Task: estimate the hybrid DFT (HSE06) result for Fe on Ga's site next to In on Ga's site in wurtzite GaN (space group P63mc) (charge +1, spin 2, about Cs symmetry, nucleus: Ga with 4 N at 1.94 to 1.98 Å, 3.17 Å from the atom with the most spin, mean of 2 alike) (remark: the isotropic part lacks core polarization).
Answer: smallest-magnitude principal value of the ⁶⁹Ga hyperfine tensor 13.3 MHz, intermediate-magnitude principal value of the ⁶⁹Ga hyperfine tensor 14.0 MHz and ⁶⁹Ga A-tensor eigenvalue of largest magnitude 16.7 MHz

Q: What does hybrid DFT (HSE06) give for a complex of H in an interstitial position and Li at the Ga position in monoclinic gallium oxide (charge +1, spin 1, on the Ga site with 4 O at a mean 1.84 Å, about Cs symmetry, nucleus: Ga with 6 O at 1.93 to 2.07 Å, 2.0 Å from the atom with the most spin, mean of 2 alike) (remark: the isotropic part lacks core polarization)?
A: The smallest-magnitude principal value of the ⁶⁹Ga hyperfine tensor is -29.0 MHz, the intermediate-magnitude principal value of the ⁶⁹Ga hyperfine tensor is -29.2 MHz and the ⁶⁹Ga A-tensor eigenvalue of largest magnitude is -29.8 MHz.

Task: estimate the hybrid DFT (HSE06) result for Ir at the Ga position in zinc-blende gallium arsenide (space group F-43m, no. 216) (charge +1, spin 1/2, about C3v symmetry, nucleus: Ga with 4 As at 2.45 to 2.46 Å, 8.07 Å from the atom with the most spin, mean of 3 alike) (remark: sensitive to the k-mesh; rough, as it's sensitive to the k-mesh; the isotropic part lacks core polarization).
Answer: smallest-magnitude principal value of the ⁶⁹Ga hyperfine tensor 22.6 MHz, intermediate-magnitude principal value of the ⁶⁹Ga hyperfine tensor 22.9 MHz and ⁶⁹Ga A-tensor eigenvalue of largest magnitude 25.8 MHz

Task: estimate the hybrid DFT (HSE06) result for a complex of a N vacancy defect and Ga at the Al position in wurtzite aluminum nitride (space group P63mc, no. 186) (charge -2, spin 1/2, about Cs symmetry, nucleus: Ga with 3 N at 2.03 to 2.06 Å, part of the defect, 2.75 Å from the atom with the most spin) (remark: the isotropic part lacks core polarization).
Answer: smallest-magnitude principal value of the ⁶⁹Ga hyperfine tensor -56.3 MHz, intermediate-magnitude principal value of the ⁶⁹Ga hyperfine tensor -67.8 MHz and ⁶⁹Ga A-tensor eigenvalue of largest magnitude -89.3 MHz

Task: estimate the hybrid DFT (HSE06) result for Hf on Ga's site in zinc-blende GaP (space group F-43m) (charge -1, spin 1, about C3v symmetry, nucleus: Ga with 4 P at 2.34 to 2.37 Å, 3.89 Å from the atom with the most spin, mean of 6 alike) (remark: the isotropic part lacks core polarization).
Answer: smallest-magnitude principal value of the ⁶⁹Ga hyperfine tensor 153 MHz, intermediate-magnitude principal value of the ⁶⁹Ga hyperfine tensor 154 MHz and ⁶⁹Ga A-tensor eigenvalue of largest magnitude 160 MHz